{"compound": "indium aluminum nitride InAl7N8", "space_group": "Cm", "system": "substitutional Sn impurity at the Al site, an ordered alloy, on the 2a site with 4 N neighbours at a mean 1.91 Å", "method": "r²SCAN", "remark": "this charge state isn't settled", "distance from the Sn atom to its nearest neighbour, N (charge 0) [Å]": 2.11, "displacement of the Sn atom from the lattice site (charge 0) [Å]": 0.14}
{"compound": "GaAl7N8", "space_group": "Cm", "system": "Sn on Ga's site, an ordered alloy", "method": "r²SCAN", "remark": "this charge state isn't settled", "distance from the Sn atom to its nearest neighbour, N (charge 0) [Å]": 2.12, "displacement of the Sn atom from the lattice site (charge 0) [Å]": 0.07, "distance from the Sn atom to its nearest neighbour, N (charge -1) [Å]": 2.14, "displacement of the Sn atom from the lattice site (charge -1) [Å]": 0.07}
{"compound": "Al7BN8", "space_group": "Cm", "system": "Sn on B's site, an ordered alloy", "method": "DD-RSH-CAM", "distance from the Sn atom to its nearest neighbour, N (charge +1) [Å]": 2.04, "displacement of the Sn atom from the lattice site (charge +1) [Å]": 0.08, "distance from the Sn atom to its nearest neighbour, N (charge -1) [Å]": 2.13, "displacement of the Sn atom from the lattice site (charge -1) [Å]": 0.16}
{"compound": "indium nitride InN", "system": "substitutional Sn impurity at the In site", "method": "r²SCAN", "distance from the Sn atom to its nearest neighbour, N (charge +1) [Å]": 2.09, "displacement of the Sn atom from the lattice site (charge +1) [Å]": 0.00}